We ran rev-vdW-DF2 on CH₃C(O)CHCHCHCH_ads on platinum (111) and found that its smallest bond length between C of the adsorbate and Pt of the surface is 2.04 Å, its maximum C–C bond distance in the adsorbate is 1.51 Å and its d_C–O of the adsorbed species is 1.23 Å.